According to r2SCAN, Mg6Sn5Bi (space group Immm) has an ε″ (interband, 0.5 eV) of 82, an ε″ (interband, 0.75 eV) of 24, an ε″ (interband, 1 eV) of 11, an ε″ (interband, 1.25 eV) of 6.2, an ε″ (interband, 1.5 eV) of 4.7 and an ε″ (interband, 2 eV) of 11.
According to r2SCAN, ZnScRhO4 (space group Imma) has an elastic stiffness constant C11 of 304 GPa, an elastic stiffness constant C12 of 127 GPa, an elastic stiffness constant C13 of 152 GPa, an elastic stiffness constant C22 of 298 GPa, an elastic stiffness constant C23 of 132 GPa and an elastic stiffness constant C33 of 214 GPa.